DFT results

## rhombohedral Pb$_{2}$BaC$_{2}$O$_{6}$F$_{2}$ (R$\bar{3}$m, no. 166), isolated sheet, 2L
r2SCAN+rVV10 results
theoretical lowest direct band-gap energy E$_{dir}$: 4.569 eV

## tetragonal GaIn$_{4}$NAs$_{4}$ (I$\bar{4}$, no. 82), (100) surface plane, 13.6 Å thick
DFT (r2SCAN) results
theoretical lowest direct band-gap energy E$_{dir}$: 0.908 eV